formula; system; method; remark; ΔETS vs. neutral dangling bond, gas-phase H2 and a hole at the 4H-SiC valence band maximum [eV]
C adatom dangling bond above a second-layer C, backed by three Si, near the SiO2/4H-SiC interface on the polar faces; 0.5 Å into the amorphous SiO2 from interface 1, the Si face, (0001), of 4H-SiC against SiO2, total charge +1, reaction: among the atoms of C-H + H on an anion, a step that breaks C-H and C-H and forms C-C, Si-C and H-H; HISS; "one path at one site in one model; a more direct path may be much lower; more than one step, with one saddle converged; the same calculation in HSE06 missed its lab check"; -1.76